Simulation summary

| formula | case | theory | onset of the high-absorption region (α ≥ 10/μm) [eV] | reflectance R at λ = 589 nm [%] | refractive index n (λ = 589 nm) | 589 nm extinction coefficient | refractive index n (λ = 193 nm) | 193 nm extinction coefficient | lab value |
|---|---|---|---|---|---|---|---|---|---|
| α-strontium monoaluminate | -1.5% (010) biaxial strain | hybrid DFT (HSE06) | 7.391 | 5.711 | 1.628 | 0.000 | 1.851 | 0.011 | unstrained SrAl2O4 (P21): refractive index 1.649 (at 589 nm, least principal value) |